Simulation summary

With MGGAC, we obtain for the neutral Sn$_\text{i}$ defect in tetragonal TiTaSn$_{4}$ (I4/mcm) (24-atom cell) a density of states within about 0.4 eV of the Fermi level of 0.475 states/eV per atom.